| Crystal | Symmetry | Method | Resistivity × MFP, worst axis [×10⁻¹⁶ Ω m²] |
|---|---|---|---|
| Y$_{11}$Au$_4$Al$_9$ | Cmmm, no. 65 | DFT (r2SCAN) | 54.5 |
| SrGaN | P4/nmm, no. 129 | DFT (r2SCAN) | 64.4 |
| Ti$_5$GeSb$_3$ | P6$_3$/mcm, no. 193 | DFT (r2SCAN) | 29.4 |
| Mg$_8$Au$_2$In | Imm2, no. 44 | DFT (r2SCAN) | 16.1 |
| La$_3$Pd$_4$Si$_2$ | C2/m, no. 12 | DFT (r2SCAN) | 46.8 |
| SrNiRhSn$_2$ | P4/nmm, no. 129 | DFT (r2SCAN) | 28.5 |
| NbV$_2$B$_4$ | Immm, no. 71 | DFT (r2SCAN) | 11.8 |
| Y$_2$Al$_3$ | Cmce, no. 64 | DFT (r2SCAN) | 33.2 |
| Cu$_5$Al | C2/m, no. 12 | DFT (r2SCAN) | 7.96 |
| Ce$_2$CmN$_3$ | Immm, no. 71 | DFT (r2SCAN) | 72.8 |
| Zr$_2$AgIn$_2$ | C2/m, no. 12 | DFT (r2SCAN) | 28.2 |
| LaMgAg$_2$Au$_4$ | R-3m, no. 166 | DFT (r2SCAN) | 22.3 |